Crystal, Case, Functional, Remark, Result
vacuum-separated HfO2 (001) slab containing 6 cation planes and constructed from the tetragonal structure (space group P42/nmc), "H2O adsorbed on both surfaces at 3 per 25 Å² each, indexed to lattice parameters 3.6, 3.6 and 5.2 Å", PBEsol on r2SCAN+rVV10 geometries, "the same calculation in r2SCAN+rVV10 missed its lab check; the film left that phase as it relaxed, and what it became depends on the search", adsorption energy per H2O relative to the bare film (negative if favorable) -1.211 eV
polar o-phase (Pca21) ZrO2 (011) film with 12 layers of metal ions and vacuum on both sides, "polar direction c, 38 Å² surface cell with 1 H⁺ attached to the negative face and 1 OH⁻ to the positive face", LDA on r2SCAN+rVV10 geometries, "not checked against measurements; rough, as the bare film leaves this phase", "reaction energy relative to the bare film per pair of charges added to the surfaces, with uptake of H2O (negative if favorable) -1.550 eV"
a free-standing (112) film of 8 cation layers cut from tetragonal (P42/nmc) Hf0.5Zr0.5O2, "indexed on a 3.6 × 3.6 × 5.2 Å cell, Hf and Zr in alternate planes, with 4 H2O taken up on each face per 37 Å² cell", PBEsol on r2SCAN+rVV10 geometries, "the same calculation in r2SCAN+rVV10 missed its lab check; it may have no barrier to the lower form; rough, as the bare film leaves this phase; only metastable", adsorption energy per H2O relative to the bare film (negative if favorable) -1.190 eV